Simulation summary

* magnesium-doped HfO$_{2}$ in the polar Pca2_1 phase, Mg on 6.25% of cation sites with compensating V_O on 3.12% of O sites, biaxially strained (-2%) (001) film, one Hf$_{30}$Mg$_{2}$O$_{62}$ special quasi-random supercell, monodomain state, direction 1 the long axis and direction 3 the polar axis, with P measured from fluorite: r²SCAN (remark: not checked against measurements) d$_{33}$,eff of a clamped film along the film normal -0.14 pm/V
* polar orthorhombic (Pca21) Hf0.5Zr0.5O2 with Ba on 6.25% of the cation sites and W on 6.25% of the cation sites, stress-free, one quasi-random Hf14Zr14Ba2W2O64 cell, single domain, axis 1 the long one and 3 along the polarization as counted from fluorite: r²SCAN (remark: not checked against measurements) d33,f (clamped film, along c) -6.91 pm/V
* Si-alloyed polar Pca2₁ Hf$_{0.25}$Zr$_{0.75}$O$_{2}$ with Si on 6.25% of cation sites, stress-free, one Zr$_{23}$Hf$_{7}$Si$_{2}$O$_{64}$ SQS, monodomain, 1 = long axis, 3 = polarization direction with fluorite as the nonpolar reference: r²SCAN (remark: not checked against measurements; a more distorted form of the stress-free polar phase is lower) d33,f (clamped film, along c) -5.76 pm/V